Calculated properties

compound & space group & case & functional & computed energy gap [eV] \\
\hline
triclinic GaCl2I & P-1 & at a pressure of 2 GPa & M06 & 4.8 \\